Calculations on rhombohedral Br3CsGe with r2SCANh yield a calculated direct band gap of 2.18 eV.
With LC-ωPBE, we obtain for Tl3VS4 in I-43m (on the r2SCAN+rVV10 structure) a calculated direct band gap of 7.31 eV. In experiments on it, the band gap is 1.76 eV (cubic, photoconductivity).
With r2SCAN0, we obtain for AuCl4Rb in No. 15 (on the r2SCAN+rVV10 structure) a calculated direct band gap of 4.08 eV.
Calculations on wurtzite-derived N2SiZn (on the r2SCAN structure) with G0W0 from HSE06 yield a calculated direct band gap of 5.88 eV.
Calculations on GeIn2Li2S6 in No. 9 (on the r2SCAN structure) with G0W0 from PBE yield a calculated direct band gap of 3.50 eV. Measurements on it find a band gap of 3.45 eV.
With r2SCANh, we obtain for zinc-blende CdSe in F-43m a calculated direct band gap of 1.56 eV. Experimentally, it has a band gap of 1.7 eV (sphalerite, 300 K, direct).
Calculations on A-type Pr2O3 in P-3m1 (on the r2SCAN structure) with G0W0 from PBE (remark: 4f levels left out) yield a calculated direct band gap of 5.89 eV.
Calculations on As2BaMn2 in No. 139 with r²SCAN yield a calculated direct band gap of 0.78 eV.
With r2SCAN0, we obtain for BiO12P3Pb3 in No. 9 a calculated direct band gap of 6.26 eV.
Calculations on P2Se5 in No. 14 (on the r2SCAN+rVV10 structure) with CAM-B3LYP yield a calculated direct band gap of 4.79 eV.
With r2SCAN0, we obtain for lawsonite (CaAl2Si2O7(OH)2·H2O) in No. 63 a calculated direct band gap of 8.52 eV.
With MS2, we obtain for NiSO4·H2O in C2/c a calculated direct band gap of 3.32 eV.
With B3LYP, we obtain for rhombohedral Sb in R-3m (remark: it relaxed far from the starting structure) a calculated direct band gap of 2.36 eV.
With G0W0 from HSE06, we obtain for perovskite LaO3Rh (on the r2SCAN structure) a calculated direct band gap of 2.46 eV. In experiments on it, the band gap is 1.35 eV.
Calculations on double perovskite Ca3O6W with HSEsol yield a calculated direct band gap of 4.97 eV.
Calculations on O4VY in No. 141 with rev-vdW-DF2 yield a calculated direct band gap of 2.88 eV. Experimentally, it has a band gap of 3.8 eV.